Simulation summary

GaRh2Y2 in C2/c, no. 15
functional: DFT-r2SCAN
spectral extent of optical hyperbolicity: 0.00 eV
mean imaginary part of the interband dielectric function from 800 to 2500 nm: 41

Zr6Ni20P13 in P-6
functional: DFT-r2SCAN
average QTAIM atomic volume of Zr: 13.0 Å3
average QTAIM atomic volume of Ni: 10.7 Å3
average QTAIM atomic volume of P: 14.6 Å3

Ca3Rh4Sn2 in C2/m
functional: DFT-r2SCAN
spectral extent of optical hyperbolicity: 0.00 eV
mean imaginary part of the interband dielectric function from 800 to 2500 nm: 27

LiBiPt2O4 in P4/nmm
functional: DFT-r2SCAN
per-atom electron population of the occupied Bi(6s) states: 1.8
centre of gravity of the occupied Bi 6s states with respect to the top of the valence band: -10.19 eV
per-atom electron population of the occupied Bi(6p) states: 1.7
centre of gravity of the occupied Bi 6p states with respect to the top of the valence band: -4.83 eV
per-atom electron population of the occupied Pt(5d) states: 8.3
centre of gravity of the occupied Pt 5d states with respect to the top of the valence band: -3.15 eV

In2GaCrO6 in R3
functional: r2SCAN+U
total magnetic moment per atom: 0.30 μ_B/atom

HgK2GeTe4 in I-42m, no. 121
functional: r2SCAN+rVV10
cell volume per atom: 32.7 Å³/atom

Zr3RhS6 in R-3, no. 148
functional: DFT-r2SCAN
plasma energy: 1.48 eV
root-mean-square Fermi velocity: 2.41 ×10⁵ m/s
ρ0λ product: 59.0 ×10⁻¹⁶ Ω m²
minimum plasma frequency: 1.26 eV
ħω_p (max): 1.58 eV
ρλ along the most favorable axis: 51.6 ×10⁻¹⁶ Ω m²

Ti2MnLi2S6 in C2/m, no. 12
functional: DFT-r2SCAN
average QTAIM atomic volume of Li: 3.6 Å3
average QTAIM atomic volume of Mn: 10.7 Å3
average QTAIM atomic volume of Ti: 8.8 Å3
average QTAIM atomic volume of S: 26.9 Å3

Zr2CN in C2/c
functional: DFT-r2SCAN
E_form: -1.53 eV/atom

AuSbSe in Pm, no. 6
functional: DFT-r2SCAN
cell volume per atom: 24.0 Å³/atom

Pd2YbGe2 in I4/mmm, no. 139
functional: DFT-r2SCAN
ρλ along the worst axis: 11.2 ×10⁻¹⁶ Ω m²

LiAc3Ti2O9 in P-3m1
functional: DFT-r2SCAN
Ti–O nearest-neighbor distance: 1.87 angstrom
Li–O nearest-neighbor distance: 2.05 angstrom
Ac–O nearest-neighbor distance: 2.78 angstrom